According to GGA-PBEsol, cubic NbZrSrBaO6 in F-43m, #216 (+1.6% biaxial strain in (110), no Poisson relaxation) has a DOS near EF (about ±0.2 eV) of 0.213 states/eV per atom, a ΔE vs. the undeformed cell of 8.219 meV/atom and a mean in-plane stress σ∥ (positive = tensile) of 5.977 GPa.
According to AM05, Ni2Bi3 in P-3m1 has a DOS near EF (about ±0.2 eV) of 0.647 states/eV per atom.
At the GGA-PBEsol level, CsCl-type LaMg shows a DOS near EF (about ±0.2 eV) of 0.982 states/eV per atom, an average vF of 3.737 10⁵ m/s, a ħω_p (directional average) of 3.819 eV and a ρ0λ averaged over transport directions of 14.49 10⁻¹⁶ Ω m².
According to r²SCAN, orthorhombic AlTa in Cmmm, #65 has a DOS near EF (about ±0.2 eV) of 0.406 states/eV per atom.
According to GGA-PBEsol, monoclinic MoW2Ta2N5 in C2, #5 (at 4 GPa) has a DOS near EF (about ±0.2 eV) of 0.400 states/eV per atom.
According to revPBE, tetragonal SnMgS2 in P4/mmm, #123 has a DOS near EF (about ±0.2 eV) of 0.047 states/eV per atom.
When FeAs (MnP type, Pnma) is measured, the ordered moment is 0.5 μB (for Fe, double-helical magnetic order). According to SCAN, hexagonal FeAs (iron monoarsenide) in P63/mmc, #194 (remark: not the ground state) has a DOS near EF (about ±0.2 eV) of 0.984 states/eV per atom, an average vF of 2.711 10⁵ m/s, a spin polarization near EF of -48.79 % and a maximum local spin moment of 2.030 μ_B.
At the GGA-PBE level, cubic Li4Nb3Ti in Im-3m, #229 (biaxial ε∥ = -3%, (111) plane) shows a DOS near EF (about ±0.2 eV) of 0.511 states/eV per atom, a ΔE vs. the undeformed cell of 14.70 meV/atom and a mean in-plane stress σ∥ (positive = tensile) of -5.051 GPa.
At the GGA-PBEsol level, zinc-blende SnGe (remark: doubtful) shows a DOS near EF (about ±0.2 eV) of 0.046 states/eV per atom.
According to GGA-PBEsol, monoclinic WTaC2 in C2/m, #12 (biaxial ε∥ = -2.25%, (001) plane) has a DOS near EF (about ±0.2 eV) of 0.357 states/eV per atom, a ΔE vs. the undeformed cell of 25.18 meV/atom and a mean in-plane stress σ∥ (positive = tensile) of -17.02 GPa.
According to r²SCAN, orthorhombic Zn3PAs in Cmme, #67 (at 16 GPa) has a DOS near EF (about ±0.2 eV) of 0.108 states/eV per atom.
At the LDA+SOC level, orthorhombic IrPtGeSi in Pmn21, #31 (uniaxial strain ε = +2% along [010]) shows a DOS near EF (about ±0.2 eV) of 0.197 states/eV per atom.
At the GGA-PBE level, hexagonal NbWS2Se2 in P-6m2, #187 shows a DOS near EF (about ±0.2 eV) of 0.471 states/eV per atom.
According to GGA-PBEsol, hcp elemental ruthenium has a DOS near EF (about ±0.2 eV) of 0.767 states/eV per atom and an average vF of 6.976 10⁵ m/s.
At the TPSS level, trigonal AlWN2 in P3m1, #156 (biaxial ε∥ = +2.4%, (0001) plane) shows a DOS near EF (about ±0.2 eV) of 0.712 states/eV per atom and an average vF of 2.283 10⁵ m/s.
According to GGA-PBE, orthorhombic platinum monosilicide (uniaxial strain ε = +1.6% along [001]) has a DOS near EF (about ±0.2 eV) of 0.241 states/eV per atom, a ΔE vs. the undeformed cell of 2.184 meV/atom and a σ (uniaxial, tension positive) of 2.835 GPa.